formula & case & theory & remark & surface deformation energy [eV] & adsorbate contribution to the deformation energy [eV] & interaction energy of adsorbate and substrate frozen in their adsorbed geometries [eV] & non-local van der Waals contribution to the adsorption energy [eV] \\
\hline
MeCHO adsorbed on bare Ru(0001) & coverage 0.99 per nm², intact & r2SCAN+rVV10 & at best metastable, as a reacted form is lower in r2SCAN+rVV10 & 0.14 & 1.80 & -3.38 & -0.37 \\